We ran r²SCAN+rVV10 on CsInO2 (I-42d) and found that its energy of the α-NaFeO2-type polymorph relative to this structure is 9 meV/atom.